Computed values

pyrite-type IrS2 was studied in DFT (r2SCAN) (remark: doubtful), where its density of states within about 0.4 eV of the Fermi level equals 0.648 states/eV per atom.
monoclinic Co3NiSi4(001) surface in #4 (8.9 Å film) was studied in DFT (PBE), where its surface energy equals 1.39 J/m2.
hexagonal ordered Ta0.5Nb0.5Co3 in #187 was studied in DFT (PBEsol), where its density of states within about 0.4 eV of the Fermi level equals 1.080 states/eV per atom.
Within PBEsol+D3(BJ), P substituting for O in ZnO in P42/mnm (1 in 16) (remark: doubtful: it includes the strain energy of another functional's geometry) is found to have a substitution energy of 4.88 eV.